* hydrogen-transfer step HCOOH* + Me-amd* → HCOO* + HMe-amd* over Ru(0001), HMe-amd: N,N'-dimethylacetamidine, Me-amd: N,N'-dimethylacetamidinate: r²SCAN+rVV10//rev-vdW-DF2 (remark: not checked against measurements) reaction energy with each species adsorbed separately -0.82 eV
* Al(CH3CH(CH2)CH3)I2(ad) → AlI2(ad) + CH3CH(CH2)CH3(ad) on γ-TiAl(110) (Al termination): RPBE//rev-vdW-DF2 (remark: this method puts whole depositions too far uphill) reaction energy with each species adsorbed separately -0.02 eV
* dissociation of adsorbed CH3CCH into CH3CC* and H* on Si-terminated t-MoSi2(112) (tetragonal): optB88-vdW//rev-vdW-DF2 (remark: not checked against measurements; the surface itself rearranges) reaction energy with each species adsorbed separately -0.28 eV
* CH2CHCCH2* → CH2CHCCH* + H* on Ir(211): r²SCAN+rVV10//rev-vdW-DF2 (remark: not checked against measurements) reaction energy with each species adsorbed separately -0.66 eV
* amorphous WO3, OH coverage 4.1 nm⁻² (native WOx model), reaction O-H* + HfCl4 → O-HfCl3* + HCl at a full inhibitor layer of bis(dimethylamino)dimethylsilane (bound by SiMe2(NMe2)2 + 2 H* → SiC4H13N* + C2H7N; 2.0 per nm²), less one molecule per cell,, slab cell with a surface area of 1.46 nm²: rev-vdW-DF2//r²SCAN+rVV10 (remark: not checked against measurements; one patch of a glass that a learned potential made) energy of the adsorbed products relative to the separated reactants -1.86 eV, E(separated products) − E(separated reactants) -1.42 eV
* α-cristobalite SiO2(101) slab terminated by single silanols at a coverage of 4.9 nm⁻², reaction aniline → NHPh* + H* (by N-H scission, opening one of the surface's Si-O bonds), slab cell with a surface area of 1.63 nm²: HSE06-D3(BJ)//r²SCAN+rVV10 (remark: not checked against measurements) energy of the adsorbed products relative to the separated reactants 0.66 eV
* SiCl2(CH3)2* → SiCl(CH3)2* + Cl* on Cu(111): RPBE//rev-vdW-DF2 (remark: not checked against measurements) reaction energy with each species adsorbed separately 0.26 eV
* bare Co(0001), reaction CoCp2 → C10H9Co* + H* (by C-H scission; CoCp2 = bis(cyclopentadienyl)cobalt) at a full inhibitor layer of aniline (bound by aniline → C6H6N* + ½ H2; 2.0 per nm²), less one molecule per cell,, 1.47 nm² cell: rev-vdW-DF2//r²SCAN+rVV10 (remark: not checked against measurements; its electronic state is in doubt) energy of the adsorbed products relative to the separated reactants -1.57 eV